Calculated properties

Ca1 Cu1 Pt1 Y1 [Amm2]; r2SCAN; hyperbolic window width 0.00 eV; interband ε2 averaged over 800–2500 nm 37
C2 P1 Si1 V4 [P-6m2]; r2SCAN; hyperbolic window width 0.00 eV; interband ε2 averaged over 800–2500 nm 30
Ge1 In3 La2 Pt4 [P-4m2]; r2SCAN; hyperbolic window width 0.00 eV; interband ε2 averaged over 800–2500 nm 39
Cu1 In8 Sc2 [P4/mmm]; r2SCAN; hyperbolic window width 0.00 eV; interband ε2 averaged over 800–2500 nm 54
LaSnGe [Cmcm]; r2SCAN; hyperbolic window width 0.00 eV; interband ε2 averaged over 800–2500 nm 36
Ga1 Mg1 Zn6 [Pmm2]; r2SCAN; hyperbolic window width 0.00 eV; interband ε2 averaged over 800–2500 nm 62
Y2NiGa [P21/m]; r2SCAN; hyperbolic window width 0.00 eV; interband ε2 averaged over 800–2500 nm 40
As3 La8 Sb1 Te4 [R-3m]; r2SCAN+rVV10; hyperbolic window width 0.00 eV; interband ε2 averaged over 800–2500 nm 4.1
BaSr2Al5 [P63/mmc]; r2SCAN; hyperbolic window width 0.00 eV; interband ε2 averaged over 800–2500 nm 34
Ag2 Sn1 Sr2 [P4/mbm]; r2SCAN; hyperbolic window width 0.00 eV; interband ε2 averaged over 800–2500 nm 34
Ca1 In8 Li4 [I4/mmm]; r2SCAN; hyperbolic window width 0.00 eV; interband ε2 averaged over 800–2500 nm 59
La1 Ni1 Si1 [P-6m2]; r2SCAN; hyperbolic window width 0.12 eV; interband ε2 averaged over 800–2500 nm 40
Ir2 La4 Mg3 [P2/m]; r2SCAN; hyperbolic window width 0.00 eV; interband ε2 averaged over 800–2500 nm 39
SrIrPdGe2 [P4/nmm]; r2SCAN; hyperbolic window width 0.00 eV; interband ε2 averaged over 800–2500 nm 42
As1 Ni2 Te1 [P-6m2]; r2SCAN; hyperbolic window width 0.00 eV; interband ε2 averaged over 800–2500 nm 49
In5 La4 Ni2 [P2/m]; r2SCAN; hyperbolic window width 0.00 eV; interband ε2 averaged over 800–2500 nm 41